Calculated properties

Within r2SCAN, TiNb2 (space group C2/m) (remark: elastically unstable) is found to have a density of 7.31 g/cm³.
Cu₄La (space group I4/mmm) was studied in r2SCAN, where its plasma frequency equals 5.35 eV, its rms Fermi velocity equals 6.13 ×10⁵ m/s, its resistivity times mean free path equals 11.1 ×10⁻¹⁶ Ω m², its lowest plasma frequency equals 5.22 eV, its highest plasma frequency equals 5.42 eV and its resistivity times mean free path along best axis equals 10.9 ×10⁻¹⁶ Ω m².